Computed values

Crystal  Space group  Theory  Remark  Result  measured
trirutile Ta2VO6  -  HSEsol  -  calculated smallest direct band-gap energy E_g,dir 1.47 eV; calculated SOC-corrected band gap 1.46 eV; crystal density 8.30 g cm⁻³; formation energy ΔE_cp relative to the most competing phases -41 meV atom⁻¹  -
CdBe4Te5  I-4  DFT-HSE06  -  calculated smallest direct band-gap energy E_g,dir 3.31 eV  -
Ru3ZnSi4  P-4n2  DFT-HSE06  -  calculated smallest direct band-gap energy E_g,dir 0.90 eV; crystal density 7.47 g cm⁻³; formation energy ΔE_cp relative to the most competing phases 70 meV atom⁻¹  -
WZ aluminium arsenide  -  HSEsol  -  calculated smallest direct band-gap energy E_g,dir 2.50 eV; calculated SOC-corrected band gap 2.22 eV; crystal density 3.75 g cm⁻³; formation energy ΔE_cp relative to the most competing phases 5 meV atom⁻¹  AlAs (F-43m): smallest direct gap 2.9 eV (300 K); AlAs (zinc blende, F-43m): band gap 2.15 eV (300 K, indirect); AlAs (zincblende, F-43m): density 3.76 g/cm³
BePt2S3  I-4m2  DFT-HSE06  -  calculated smallest direct band-gap energy E_g,dir 2.31 eV; calculated SOC-corrected band gap 1.87 eV; crystal density 7.97 g cm⁻³; formation energy ΔE_cp relative to the most competing phases 19 meV atom⁻¹  -
Si2TeS  P1  DFT-HSE06  -  calculated smallest direct band-gap energy E_g,dir 1.08 eV  -
Hg2TaNbH2S4  P3m1  DFT-HSE06  -  calculated smallest direct band-gap energy E_g,dir 0.95 eV  -
Cu2Pt4SiB2S10  P2221  DFT-HSE06  -  calculated smallest direct band-gap energy E_g,dir 1.76 eV  -
Li2Ga2Nb2O9  P-3c1  DFT-HSE06  -  calculated smallest direct band-gap energy E_g,dir 4.63 eV; calculated SOC-corrected band gap 4.48 eV; crystal density 5.07 g cm⁻³; formation energy ΔE_cp relative to the most competing phases 80 meV atom⁻¹  -
ZnGe4Se5  R3m  DFT-HSE06  -  calculated smallest direct band-gap energy E_g,dir 1.39 eV; calculated SOC-corrected band gap 0.89 eV  -
Li2VF6  R-3  r2SCAN+U+rVV10  -  calculated smallest direct band-gap energy E_g,dir 1.52 eV  -
Ba2La2Nd2Mg3HfTa2O18  P21/c  DFT-HSE06  4f levels left out  calculated smallest direct band-gap energy E_g,dir 5.75 eV  -